Calculated properties

[optB88-vdW] fluorite SiO2 (remark: doubtful: it includes the strain energy of another functional's geometry): energy relative to the I4/mmm phase = 1151 meV/atom
[PET-OMAD-S (machine-learned potential)] LiCl (lithium chloride) [#221] (remark: doubtful: it includes the strain energy of another functional's geometry): energy relative to the I4/mmm phase = 215.9 meV/atom
[PBEsol] Nb2O5 (niobium oxide) [#55]: energy relative to the I4/mmm phase = -65.15 meV/atom
[SevenNet-l3i5 (machine-learned potential)] VO2 (vanadium oxide) [#141]: energy relative to the I4/mmm phase = -23.39 meV/atom
[EAM (force field)] Cu [Fm-3m]: energy relative to the I4/mmm phase = -28.36 meV/atom
[rigid-ion Morse (force field)] Mg2SiO4 [#186]: energy relative to the I4/mmm phase = 98.58 meV/atom
[LDA (VWN)] Ta2O5 (tantalum oxide) [#65] (remark: doubtful: it includes the strain energy of another functional's geometry): energy relative to the I4/mmm phase = -186.4 meV/atom